DFT results

DFT-PBE gives Pb2TaSnO6 in P4/mmm a cell volume per atom of 14.5 Å^3/atom. PET-OMAD-S (machine-learned potential) predicts that Cd3PBi in Pmm2 (remark: without LO-TO splitting) has a highest phonon wavenumber at q = 0 (without LO–TO splitting) of 227 cm⁻¹.